Simulation summary

* O10PSb2Ta (Fmmm, no. 69), external pressure of 8 GPa: r²SCAN lattice constant a 6.764 Å, lattice constant b 7.353 Å, lattice constant c 12.09 Å, density 6.798 g/cm³, mean distance to the nearest neighbour 1.784 Å, mean distance from the Sb site to its 6 nearest neighbours 1.914 Å
* In3MnNi2 (P4/mmm, no. 123): optPBE-vdW density of states within about 0.4 eV of the Fermi level 0.540 states/eV per atom, largest spin moment on one atom 3.057 μB
* BaAu2HfSe4 (I222): PET-OMAD-S (machine-learned potential) shear modulus (Hill average) 5.96 GPa, Young's modulus (Hill average) 16.89 GPa, Poisson's ratio (Hill average) 0.416, longitudinal speed of sound in a polycrystal 2.304 km/s, transverse speed of sound in a polycrystal 0.875 km/s, elastic Debye temperature 98.10 K
* GeF4 (germanium tetrafluoride) (I-43m, no. 217): mBJ median energy of the optical transitions 17.65 eV
* TeSe (F-43m): r²SCAN volume 38 Å³ per atom
* BiNaSbZn (I4/mmm, no. 139): r²SCAN-L (remark: doubtful: it includes the strain energy of another functional's geometry) formation energy -0.2 eV per atom
* CaGe2O7Ti (C2, no. 5), biaxially strained by -0.5% in the (001) plane: GGA-PBEsol energy relative to the unstrained cell 0.435 meV/atom, mean in-plane stress, positive in tension -0.880 GPa
* Bi2GeTe4 (R-3m, no. 166), biaxially strained by +2% in the (10-10) plane: r²SCAN+rVV10 strain normal to the (10-10) plane -1.072 %
* MnPt7 (I4/mmm, no. 139), uniaxial [001] strain of +2.25%, laterally clamped: r²SCAN calculated band gap 0.0 eV
* C4Ir5RuTa2 (I4/mmm, no. 139): HISS density of states within about 0.4 eV of the Fermi level 0.268 states/eV per atom
* ClCs2F5NaV (I4mm, no. 107), FM state: GGA-PBEsol lattice constant a 6.367 Å, lattice constant c 9.256 Å, density 4.162 g/cm³, mean distance to the nearest neighbour 2.264 Å
* O8P2Zn3 (P-1, no. 2), [010] axis strained uniaxially by -2.25%: MACE-MPA-0 (machine-learned potential) energy relative to the unstrained cell 1.387 meV/atom, uniaxial stress, positive in tension -1.622 GPa
* BaCaAl4O8 (Pm), -2.25% biaxial strain in the (100) plane, other dimensions held: HSE calculated smallest direct gap 6.317 eV, median energy of the optical transitions 14.30 eV, energy relative to the unstrained cell 13.02 meV/atom, mean in-plane stress, positive in tension -8.421 GPa
* CTe2 (carbon ditelluride) (P42/mnm, no. 136): HSE06+D3 calculated smallest direct gap 1.939 eV
* Mg3N2 (P-3m1), -3% biaxial strain in the (11-20) plane: mBJ electron effective mass 0.27 electron masses
* Co2Ni2Pt3 (Cm, no. 8): optPBE-vdW calculated band gap 0.0 eV
* CaMo2O5 (Pmmn, no. 59): GGA-PBEsol formation energy -2.1 eV per atom
* CuIn4Ni2 (R-3m, no. 166): MACE-MPA-0 (machine-learned potential) elastic constant C44 30.30 GPa, Poisson's ratio (Hill average) 0.345, longitudinal speed of sound in a polycrystal 3.616 km/s, transverse speed of sound in a polycrystal 1.758 km/s, elastic Debye temperature 218.6 K
* PdTe5 (C2/m, no. 12), biaxially strained by -1% in the (001) plane: r²SCAN reflectance at 589 nm 64.21 %, refractive index at 589 nm 3.335, extinction coefficient at 589 nm 4.299, refractive index at 193 nm 1.534, extinction coefficient at 193 nm 1.463
* 413 MAX phase AlN3Ti4, +3% biaxial strain parallel to (10-10), zero out-of-plane strain: HSE12s calculated band gap 0.0 eV; vs measured: unstrained AlN3Ti4 (P63/mmc): band gap 0 eV (a metal, no gap)
* beta-MoGe2 (I4/mmm), +1.6% uniaxial strain along [110], other dimensions held: LDA (VWN) density of states within about 0.2 eV of the Fermi level 0.248 states/eV per atom, mean Fermi velocity 3.773 10⁵ m/s
* Re7V (P4/mmm, no. 123), lattice fixed to that of VW7: OFR2 density of states within about 0.2 eV of the Fermi level 0.939 states/eV per atom
* C5Si3W2 (Imm2, no. 44), uniaxial [010] strain of +3%, laterally clamped: LDA density of states within about 0.2 eV of the Fermi level 0.405 states/eV per atom
* FeMnO7Sr3 (I4mm, no. 107): r²SCAN volume 12 Å³ per atom